Calculated properties

1. orthorhombic NiSi (Pnma), interstitial S (S(i)) diffusion, at rest S takes a site of Ni and pushes that atom out: r²SCAN (remark: not checked against measurements; the small cell strains the saddle, raising its energy; the barrier within one plane is at rougher settings; an unconverged hop may be higher; a lower path may have been missed) migration energy Em within the (100) plane excluding ZPE 1.49 eV, zero-point-corrected activation energy for migration in the (100) plane 1.48 eV
2. orthorhombic Ni2Si (Pnma), interstitial C (C(i)) diffusion: PBEsol on rescaled r2SCAN geometries (remark: not checked against measurements) migration energy Em within the (100) plane excluding ZPE 1.31 eV, migration energy Em within the (100) plane including r2SCAN ZPE 1.27 eV